Computed values

Compound  Case  Method  Remark  Initial-state part of the defect-induced Si 2p BE shift (same atom, with vs. without the defect) [eV]  ΔE_B^final(Si 2p), screening term only, vs. the same atom without the defect [eV]
HfO2/SiO2 gate stack on Si0.75Ge0.25(001) biaxially strained to Si  Si atom (bonded to 1 H at 1.49 Å, 2 O at 1.63 Å and 1 Ge at 2.46 Å; bonded to the added H; 0.5 Å into the amorphous SiO2 from the Si0.75Ge0.25/SiO2 interface at the channel's upper face) at interstitial H (charge 0; spin moment 1 μB; 1.4 Å into the amorphous SiO2 from the Si0.75Ge0.25/SiO2 interface at the channel's upper face) in a stack  PBEsol ΔSCF on HSE06 geometries  atoms' shifts narrowly missed their lab check; one small model of the interface; the alloy is an ordered stand-in; the frozen core made Si's shifts 12% too large in test molecules  -0.13  0.18